First-principles data

* α-Cu₃V₂O₈ [P1̄, #2]: Boltzmann equation in r2SCAN+U (remark: without scattering by spins) r2SCAN+U Boltzmann-transport phonon thermal conductivity anisotropy factor (highest/lowest direction) at room temperature 2.84, smallest principal value of the lattice thermal conductivity tensor at room temperature from the Boltzmann transport equation with r²SCAN+U 1.45 W/(m K), average lattice thermal conductivity at room temperature from the Boltzmann transport equation with r2SCAN+U 2.82 W/(m K)
* AgPS [Pnma, #62]: HSE06 calculated E_gap 0.86 eV